DFT results

Q: What does HSE give for melilite-type MgSr2Ge2O7?
A: The net magnetic moment μ is 0.0 μB per atom.